amorphous GeAsSe (atomic ratio Ge:As:Se = 43:17:40) by r2SCAN with HSE06's shift (remark: a learned potential made the glass) → n(1550 nm) 3.689
amorphous AsTeSe (atomic ratio As:Te:Se = 15:34:51) by r2SCAN with HSE06's shift (remark: a learned potential made the glass) → n(1550 nm) 3.435